Simulation summary

a-Y2O3/a-SiO2 interface with a nearby oxygen vacancy, 3.7 Å into the amorphous Y2O3 from interface 1, at a site bonded to 3 Y
functional: HSE06 hybrid DFT
remark: one site in one model; this method missed its lab check
vertical level above valence band of amorphous Y2O3 (charge +1 to 0): 4.83 eV
relaxation energy after the vertical transition (charge +1 to 0): 0.88 eV
vertical level above valence band of amorphous Y2O3 (charge 0 to +1): 3.01 eV
relaxation energy after the vertical transition (charge 0 to +1): 0.93 eV
mass-weighted displacement ΔQ between the charge states (+1/0): 5.0 amu^½ Å

Σ9 (221) symmetric tilt grain boundary about the [1-10] axis in fcc Ir, pulled along its normal at 0 K with the lateral lattice held, 76-site bicrystal 5.4 Å across at its narrowest with boundaries 13 Å apart, 450 eV cutoff
functional: DFT (PBEsol)
remark: not checked against measurements; usually a few % past an instability
ideal tensile strength (the highest normal stress): 35.8 GPa

m-HfO2, Nb_Hf-S_O pair, charge 0, spin 1/2, on the O site with 3 Hf at a mean 2.08 Å, about C1 symmetry, nucleus: O with 2 Hf at 2.07 to 2.08 Å and 1 Nb at 2.09 Å, 2.09 Å from the atom with the most spin
functional: HSE06 hybrid DFT
remark: the sign means little, as η is near 1
quadrupole coupling eQVzz/h of ¹⁷O: 2.36 MHz
field-gradient asymmetry η: 0.96

amorphous In-Zn oxide (In:Zn = 2:1), Zn atom (bonded to 4 O; 2.84 Å from the defect) at an O vacancy holding two H (charge +2; as one H on metal and a hydroxyl; the missing O was bonded to 4 In; nearest metals In at 1.9 Å, In at 2.4 Å, In at 2.5 Å, In at 2.9 Å and Zn at 3.5 Å)
functional: LAK on r2SCAN geometries
remark: such values missed their lab check; a learned potential made the glass
quadrupole coupling C_Q of ⁶⁷Zn: 23.7 MHz

clean p(2×2)-reconstructed Si0.5Ge0.5(100) surface with asymmetric dimers, O atom (bonded to 2 O) of intact adsorbed O3, coverage 0.82 per nm²
functional: r2SCAN ΔSCF on r2SCAN+rVV10 geometries
remark: one random arrangement of the alloy; at best metastable, as a reacted form is lower; less sure, as electrons probably drifted into a level that the hole pulls down
core-level O 1s binding energy (from the vacuum level of the adsorbate-free surface, calibrated to one measured line): 537.86 eV

reconstructed a-SiO2 surface with F, one impact of a neutral 50 eV Ar atom, incident along the normal, aimed at a point 0.1 Å from the highest Si atom, on a line that passes 0.89 Å from F 0.8 Å above the top and 0.10 Å from Si 0.4 Å below the top, slab at 0 K
functional: PBEsol on r2SCAN geometries
remark: not checked against measurements; one trajectory, not a mean; a learned potential made the glass
lasting energy change (of the relaxed slab and whatever left it, at rest, over the untouched slab and the free projectile): 5.80 eV

amorphous Ga-Zn oxide (Ga:Zn = 1:1), O atom (neighbours Ga at 1.86 Å (which has 4 O), Ga at 1.90 Å (4 O), Ga at 1.90 Å (4 O)), defect-free, quenched sample 3, 1 eV broadening, energy scale calibrated to ZnO's measured peak
functional: LAK with a full core hole on r2SCAN geometries
remark: such values missed their lab check; a learned potential made the glass
onset of the O K-edge absorption (where the cross-section reaches 0.25 Mb): 533.03 eV
centroid of the O K-edge absorption (over 528 to 548 eV): 538.62 eV
peak energy of the O K-edge absorption (1st of 2 peaks): 535.3 eV
peak energy of the O K-edge absorption (2nd of 2 peaks): 537.9 eV

Si-I, Zn_Si-Zn_Si pair, net spin 2 μB at charge 0 and 1 μB at charge -1
functional: DD-r2SCAN
remark: the spin is unsure; such values missed their lab check
relaxation energy (charge 0, from the geometry of charge -1): 0.05 eV
Huang Rhys factor (charge 0, from the geometry of charge -1): 2.3
effective phonon energy (charge 0, along the 0/-1 configuration coordinate): 22 meV
relaxation energy (charge -1, from the geometry of charge 0): 0.05 eV
Huang Rhys factor (charge -1, from the geometry of charge 0): 2.2
effective phonon energy (charge -1, along the 0/-1 configuration coordinate): 22 meV

zincblende BN, N_B defect, charge +1, spin 1/2, about C3v symmetry, nucleus: B with 4 N at 1.51 to 1.57 Å, 1.51 Å from the atom with the most spin, mean of 3 alike
functional: PBEsol on HSE06 geometries
remark: the sign means little, as η is near 1
quadrupole coupling eQVzz/h of ¹¹B: -0.34 MHz

amorphous indium gallium zinc oxide with an atomic ratio of In:Ga:Zn = 3:1:1, O atom (bonded to 3 In and 1 Ga; to 3 In, 1 Ga and 1 Zn without the defect; 4.00 Å from the defect) at an O vacancy (charge 0; the missing O was bonded to 4 In; nearest metals In at 1.9 Å, In at 2.3 Å, In at 2.6 Å, In at 2.6 Å and In at 2.8 Å)
functional: r2SCAN meta-GGA
remark: such values missed their lab check; a learned potential made the glass; it may ionize in a larger cell
quadrupole coupling C_Q of ¹⁷O: 1.99 MHz
field-gradient asymmetry η: 0.38

the reaction Al(iPr-amd)(C2H5)* → Al(iPr-amd)* + C2H5* on Al/Cu-terminated θ-CuAl2(101), iPr-amd: N,N'-diisopropylacetamidinate
functional: harmonic transition-state theory on rev-vdW-DF2
remark: this method missed its lab check on barriers
log10 of the forward rate constant in s⁻¹ (200 °C): 4.1
log10 of the forward rate constant in s⁻¹ (300 °C): 5.7
log10 of the forward rate constant in s⁻¹ (400 °C): 6.9
log10 of the backward rate constant in s⁻¹ (300 °C, per site at unit coverages): 7.4

alpha-Al2O3, Zr_Al-Zr_Al pair, charge -1, spin 1/2, about Ci symmetry, nucleus: Al with 6 O at 1.82 to 1.99 Å, 3.24 Å from the atom with the most spin, mean of 2 alike
functional: PBEsol on HSE06 geometries
quadrupole coupling eQVzz/h of ²⁷Al: -4.10 MHz
net spin on the atom (in its Voronoi cell): 0.006 electrons

wurtzite AlN (space group P63mc), Y on Al's site next to interstitial H, charge 0, spin 1/2, about Cs symmetry, nucleus: Al with 4 N at 1.88 to 1.89 Å, 3.9 Å from the atom with the most spin, mean of 2 alike
functional: r2SCAN on HSE06 geometries
remark: this charge is never the stable one; the isotropic part lacks core polarization
isotropic ²⁷Al hyperfine coupling a: 32.0 MHz
axial ²⁷Al hyperfine coupling b (A∥ = a + 2b): 3.50 MHz

amorphous Ta2O5, reaction Ta-O + CH3OH → Ta-OCH3 + H-O of one molecule with one Ta-O bond, at one 2.03 Å bond picked as typical, with the attacked Ta bonded to 6 O, and the leaving O to 3 Ta at angles of 130° and 135° to the bond
functional: r2SCAN on r2SCAN+rVV10 geometries
remark: barely checked against measurements; a learned potential made the glass; other bonds change too; probably about 0.2 eV too low, to judge by coupled cluster on molecules; the search is unsure in glasses with a metal; the attacked bond doesn't fully break
transition-state energy (relative to the free gas and the empty glass): 2.53 eV

gas-phase dissociative electron attachment e⁻ + VCp(OH) → V(OH)⁻ + Cp
functional: PBE0-D3(BJ)//ωB97X-D3(BJ)
remark: not checked against measurements
thermochemical threshold energy at 0 K: 3.91 eV

the reaction C2H6* → C2H5* + H* on Al-terminated D023-ZrAl3(110)
functional: RPBE//rev-vdW-DF2
activation barrier from the adsorbed reactant: 1.53 eV
energy of the transition state relative to the gas-phase reactant: 1.61 eV